DFT results

Formula & System & Theory & Remark & Result \\
\hline
hydroxylated α-cristobalite SiO₂(101) with 4.9 single silanols per nm² & reaction O-Si(nPr)Cl2* + H → O-Si(nPr)Cl* + HCl (ligand's removal by a hydrogen atom; following O-H* + Si(nPr)Cl3 → O-Si(nPr)Cl2* + HCl; the grafted Si is bonded to one O of the surface), lateral cell area of 1.63 nm² & transition-state theory on r²SCAN+rVV10 & not checked against measurements & log10 of the rate of crossing the barrier in s⁻¹ (from the gas at 1 Torr, per free site, 100 °C) -3.3; log10 of the rate of crossing the barrier in s⁻¹ (from the gas at 1 Torr, per free site, 200 °C) -1.4; log10 of the rate of crossing the barrier in s⁻¹ (from the gas at 1 Torr, per free site, 300 °C) -0.2; log10 of the rate of crossing the barrier in s⁻¹ (from the gas at 1 Torr, per free site, 400 °C) 0.6 \\
InGaZnO₄ quenched into the amorphous state at 3 K ps⁻¹ & Ga atom (bonded to 4 O; 2.69 Å from the defect) at interstitial H (charge -1; as a hydroxyl; nearest metals Ga at 2.4 Å, In at 2.7 Å, Ga at 2.7 Å, In at 2.9 Å and Ga at 3.2 Å) & r2SCAN & not checked against measurements; a learned potential made the glass; it may ionize in a larger cell; metals trap two of the electrons, and in HSE06 such forms are almost never as stable as charge +1; without the cell's charged background, about 0.2 eV higher per unit of positive charge; with the core hole its sign may differ & initial-state Ga 1s binding-energy shift (relative to its element's mean in the defect-free film) 0.10 eV; initial-state Ga 1s binding-energy shift (relative to the same atom without the defect) 0.07 eV \\